DFT (r2SCAN) run on HfV4B2 in Cmmm finished: plasma frequency = 4.39 eV, rms Fermi velocity = 4.22 ×10⁵ m/s, resistivity times mean free path = 11.4 ×10⁻¹⁶ Ω m², lowest plasma frequency = 3.66 eV, highest plasma frequency = 4.75 eV, resistivity times mean free path along best axis = 10.1 ×10⁻¹⁶ Ω m²
DFT (r2SCAN) run on orthorhombic Si3 Y2 Zn1 in #44 finished: plasma frequency = 2.78 eV, rms Fermi velocity = 5.66 ×10⁵ m/s, resistivity times mean free path = 38.7 ×10⁻¹⁶ Ω m², lowest plasma frequency = 2.48 eV, highest plasma frequency = 3.14 eV, resistivity times mean free path along best axis = 33.8 ×10⁻¹⁶ Ω m²
DFT (r2SCAN) run on C15 ZrMo2 in #227 finished: plasma frequency = 5.09 eV, rms Fermi velocity = 6.00 ×10⁵ m/s, resistivity times mean free path = 12.0 ×10⁻¹⁶ Ω m²
DFT (r2SCAN) run on Y2Zn5Ga3 in P-4m2 finished: plasma frequency = 5.25 eV, rms Fermi velocity = 7.94 ×10⁵ m/s, resistivity times mean free path = 15.0 ×10⁻¹⁶ Ω m², lowest plasma frequency = 5.10 eV, highest plasma frequency = 5.32 eV, resistivity times mean free path along best axis = 14.4 ×10⁻¹⁶ Ω m²
DFT (r2SCAN) run on monoclinic Ag4 In7 La3 in #12 finished: plasma frequency = 3.15 eV, rms Fermi velocity = 4.72 ×10⁵ m/s, resistivity times mean free path = 25.0 ×10⁻¹⁶ Ω m², lowest plasma frequency = 2.39 eV, highest plasma frequency = 3.70 eV, resistivity times mean free path along best axis = 17.9 ×10⁻¹⁶ Ω m²
DFT (r2SCAN) run on hexagonal Na4 Pt3 in #191 finished: plasma frequency = 4.98 eV, rms Fermi velocity = 7.86 ×10⁵ m/s, resistivity times mean free path = 17.4 ×10⁻¹⁶ Ω m², lowest plasma frequency = 3.68 eV, highest plasma frequency = 5.52 eV, resistivity times mean free path along best axis = 15.0 ×10⁻¹⁶ Ω m²
DFT (r2SCAN) run on tetragonal Mg1 Ru4 V3 in #123 finished: plasma frequency = 3.47 eV, rms Fermi velocity = 3.15 ×10⁵ m/s, resistivity times mean free path = 16.0 ×10⁻¹⁶ Ω m², lowest plasma frequency = 1.38 eV, highest plasma frequency = 4.14 eV, resistivity times mean free path along best axis = 11.2 ×10⁻¹⁶ Ω m²
DFT (r2SCAN) run on tetragonal Au5 Ca1 Mg4 in #123 finished: plasma frequency = 7.31 eV, rms Fermi velocity = 10.9 ×10⁵ m/s, resistivity times mean free path = 10.6 ×10⁻¹⁶ Ω m², lowest plasma frequency = 5.81 eV, highest plasma frequency = 7.95 eV, resistivity times mean free path along best axis = 9.14 ×10⁻¹⁶ Ω m²